YBi2O4Cl (P4/mmm)
functional: PBEsol
ΘD (elastic): 297.2 K

ordered Sn₀.₂₅Ge₀.₅Si₀.₂₅ (Cm, monoclinic), R3m ordered phase, 75% dissimilar pairs
functional: PET-MAD-S 1.6 (machine-learned potential)
E_rel (reference: Cm ordering, 62% unlike pairs): 32.99 meV per atom

InCa (Pm3̄m, cubic), uniaxially strained by +2% along [111]
functional: PBE
cell volume per atom: 29.4 Å^3/atom

InScO₃ (R32, rhombohedral)
functional: PBE
remark: without LO-TO splitting
highest Γ-point phonon frequency: 592 cm-1